Calculated properties

[r2SCAN meta-GGA] Mg2CoCu3O6 (Pm, No. 6): formation energy = -1.49 eV per atom
[r2SCAN meta-GGA] AgCu2Sn4 (R-3m, No. 166): lattice constant a = 4.369 Å, lattice constant c = 27.12 Å, density = 7.886 g/cm³, mean distance to the nearest neighbour = 2.711 Å, shortest distance between two atoms = 2.676 Å
[HISS] Sc5RhPd4 (P4/mmm, No. 123), (110) slab, 9.2 Å thin film (remark: doubtful: it includes the strain energy of another functional's geometry): surface energy = 1.36 J/m²
[HSE06 hybrid DFT] LaAu2In (P63/mmc), (11-20) surface, 12.0 Å film: density of states within about 0.2 eV of the Fermi level = 0.543 states/eV per atom
[r²SCAN+D3(BJ)-ATM] Cu3Al (P63/mmc, No. 194), (10-10) slab, 8.9 Å thin film: surface energy = 1.75 J/m²
[MACE-MPA-0 (machine-learned potential)] PtAuAg2 (Pmm2, No. 25): volume = 17.2 Å³ per atom
[HSE06 hybrid DFT] In3Ga4P3As4 (R3m), neutral In-on-Ga antisite (site 4 of 4), 42-atom cell: theoretical widest gap near the Fermi level = 0.697 eV, theoretical gap between filled and empty levels = 0.697 eV
[r²SCAN+D3(BJ)+SOC] D022 TaPd3, cadmium replacing palladium (site 2 of 2), substitution level 1/27: density of states within about 0.4 eV of the Fermi level = 0.389 states/eV per atom
[r2SCAN meta-GGA] CoCu6Al3 (P3m1, No. 156), lithium replacing copper (site 5 of 6), 4.17% Li-doped: density of states within about 0.4 eV of the Fermi level = 0.336 states/eV per atom, spin polarisation near the Fermi level = -15.26 %, net spin moment of the cell = 4.955 μB, largest spin moment on one atom = 1.449 μB
[LDA+SOC] hcp tin, (0001) slab, 16.0 Å thin film: density of states within about 0.2 eV of the Fermi level = 0.575 states/eV per atom
[r²SCAN-L] La4Pt4MgIn (P4/m, No. 83): reflectance at 589 nm = 43.34 %, refractive index at 589 nm = 2.488, extinction coefficient at 589 nm = 2.323, refractive index at 193 nm = 1.077, extinction coefficient at 193 nm = 2.038
[HISS] ScInZnSe3 (Cmcm, No. 63), (110) slab, 11.2 Å thin film: theoretical smallest direct gap = 2.729 eV
[r²SCAN+D3(BJ)] Sc3AuO6 (P-1, No. 2), neutral gold on the scandium site (6-fold site), 30-site supercell, all Δμ = 0 relative to the elemental phases: formation energy = 10.26 eV
[optB86b-vdW] Ca2Rh (Fm-3m, No. 225), (111) slab, 15.7 Å thin film (remark: doubtful: it includes the strain energy of another functional's geometry): surface energy = 0.69 J/m²
[HSE06 hybrid DFT] Ag2HgGeS2Se2 (Fmm2, No. 42): theoretical band gap = 0.82 eV
[r2SCAN meta-GGA] WTeO6 (R-3, No. 148): median energy of the optical transitions = 5.646 eV, energy of mixing from TeO3 and WO3 in the R-3c structure = 2.318 meV/atom
[MACE-MPA-0 (machine-learned potential)] Mg4Pt2AgPd5 (C2/m, No. 12): shear modulus (Hill average) = 44.68 GPa, Young's modulus (Hill average) = 118.1 GPa, highest zone-centre vibration of the computed cell = 263.6 cm⁻¹, energy of mixing from Mg2PtPd3 and Mg2PtAg3 in the Cmmm structure = -7.956 meV/atom, Poisson's ratio (Hill average) = 0.322, longitudinal speed of sound in a polycrystal = 4.193 km/s
[HSE06 hybrid DFT] Sc5Si2Sb (Fmmm), Nb substituting for Sc (9-fold site), 1 in 20: substitution energy = 0.57 eV
[r2SCAN meta-GGA] CeTeCl, (001) film, about 8 Å thick, with O for the outermost Te: magnetic moment = 0.33 μB per atom
[rSCAN] ScInS2 (R-3m, No. 166), lead replacing indium, substitution level 1/7 (remark: doubtful: the cells may differ in a second way, such as a distortion that only some of them made, so their differences needn't come from the stated change): theoretical widest gap near the Fermi level = 0.423 eV
[PBEsol+DMFT] TaMoS4 (Pmma, No. 51): largest lasting moment of a d shell in the paramagnet = 0.156 μB, largest instantaneous moment of a d shell = 1.745 μB, mass enhancement of the quasiparticles = 1.063
[PET-OMat-S (machine-learned potential)] Ca2MnSe3 (Cmcm, No. 63), copper replacing manganese, substitution level 1/6: substitution energy = 0.34 eV
[r2SCAN meta-GGA] Sr2CaGa2Ge2 (Immm, No. 71), neutral vacant calcium site, 35-site supercell, all Δμ = 0 relative to the elemental phases: formation energy = 2.77 eV
[r2SCAN meta-GGA] MgNd2Ni2 (P4/mbm, No. 127), (100) slab, 3.7 Å thin film: surface energy = 0.98 J/m²